Computed values

SevenNet-0+D3(BJ) (machine-learned potential) gives Sn2PtS5Se [Cm] (remark: without LO-TO splitting) a highest-frequency Γ mode without LO–TO splitting of 303 cm-1. DFT (PBE) predicts that rock-salt MgSe has a cell volume per atom of 21.4 Å³ per atom.